DFT results

Task: estimate the PET-OMAD-S (machine-learned potential) result for IrRh4 [I4/m].
Answer: average volume per atom 13.6 A^3/atom

Task: estimate the r2SCAN+rVV10 result for a neutral Mn vacancy in MnCl4 [C2/c] (30-atom cell, Mn-rich).
Answer: formation energy 6.85 eV

Q: What does DFT (r2SCAN) give for the (11$\bar{2}$0) face of TlLaSSe [R3m] (8.6 Å thick)?
A: The ionization energy is 4.60 eV.

Task: estimate the hybrid DFT (HSE06) result for a neutral Zn interstitial in CdZnTe2 [P3m1] (36-atom cell).
Answer: calculated largest gap near E$_{F}$ 0.529 eV and calculated E$_{gap}$ (HOMO-LUMO) 0.529 eV

Task: estimate the EAM (force field) result for the (110) face of CuAg$_{4}$ [P4/nmm] (8.1 Å thick).
Answer: surface energy 0.97 J m⁻²

Q: What does WC give for the (010) surface of La2NiTiO6 [P21/c] (8.3 Å film) (remark: doubtful: it includes the strain energy of another functional's geometry)?
A: The surface energy is 1.33 J m⁻².

Task: estimate the DFT (LDA) result for Se substituting for S (site 3 of 4) in LiMoS2 [P-1] (1 in 24) (remark: doubtful: it includes the strain energy of another functional's geometry).
Answer: substitution energy 0.72 eV

Task: estimate the DFT (LDA) result for BeSe8 [P1] (middle pair) (remark: doubtful: it includes the strain energy of another functional's geometry).
Answer: energy of the pair relative to the two isolated defects -0.707 eV